First-principles data

HSE06 predicts that Ba2ZnIn3 in Cm (on the lattice of Ba2MgIn3) has an average DOS within approximately ±0.2 eV of the Fermi level of 0.399 states/eV per atom. r²SCAN gives As1 Te1 Y2 in R-3m (on the lattice of Y2PTe) a basal-plane ρλ of 16.34 10⁻¹⁶ Ω m² and a ρλ product along [001] of 34.38 10⁻¹⁶ Ω m². LDA predicts that Be1 Hg1 Mg2 S3 Te3 Zn2 in P1 (remark: doubtful: it includes the strain energy of another functional's geometry) has an excess enthalpy over a mechanical mixture of C2 Mg2BeHgZn2Te6 and C2 Mg2BeHgZn2S6 of 36.20 meV atom⁻¹. PET-OMat-S+D3(BJ) (machine-learned potential) predicts that silver aluminum sulfide (AgAlS2) in R-3m has a formation energy of -0.81 eV atom⁻¹. HSE06 gives L12 TiPt3 in Pm-3m a calculated bandgap energy of 0.00 eV. LDA predicts that PbSe2 in Pa-3 (remark: without LO-TO splitting) has a highest phonon wavenumber at q = 0 (without LO–TO splitting) of 262 cm^-1. PBEsol gives CoPdGe4 in R-3m a bulk modulus of 124 GPa. PBEsol gives ordered Ga0.5Al0.5As0.75Sb0.25 in Fmm2 (remark: without LO-TO splitting) a highest phonon wavenumber at q = 0 (without LO–TO splitting) of 356 cm^-1. r²SCAN predicts that scandium tantalum oxide (ScTaO4) in I-4m2 has a lowest ω_opt(Γ) (< 0 if imaginary) of 107.0 cm^-1, a mean phonon thermal conductivity κph at a temperature of 300 K of 13.47 W m⁻¹ K⁻¹, a lattice contribution to the thermal conductivity normal to the c axis at 300 K of 17.90 W m⁻¹ K⁻¹ and a directionally averaged lattice thermal conductivity at 300 K without isotope scattering of 13.48 W m⁻¹ K⁻¹. r2SCAN+D3(BJ) gives F1 H2 K3 in Immm a reciprocal of the direction-averaged inverse hole effective mass of 1.741 mₑ. Experimentally, Mg2SiO4 (forsterite, Pnma) has a static permittivity of 6.3 (commercial microwave dielectric ceramic). r2SCAN+D3(BJ) gives Mg2SiO4 in Fd-3m a static dielectric constant ε0 of 7.4. HSE06 gives Nb2AlC MAX phase in P63/mmc a volume of 14.4 Å³ per atom.